Simulation summary

CaFNSr in #160; r2SCAN; conduction-band Fröhlich electron–phonon coupling constant 1.88; electron-polaron binding energy E$_{b}$ 95 meV; conduction-band polaron mass 0.57 m₀; hole–LO-phonon Fröhlich coupling α$_{h}$ 8.20; mean energy of the longitudinal polar phonons 49 meV